First-principles data

TiBaO3 (space group C222_1), neutral Ti_{Ba} (site 1 of 2), 30-atom cell
functional: PBE
remark: doubtful: the moment doesn't fit the electron count, so bands are partly filled on this k-mesh
net spin magnetisation per cell: 1.631 Bohr magnetons
largest atomic spin magnetic moment: 0.686 Bohr magnetons

Sr2MgB2S6 (space group C2/m), (100) surface, 4.8 Å film
functional: PBEsol
E_vac − E_VBM: 4.37 eV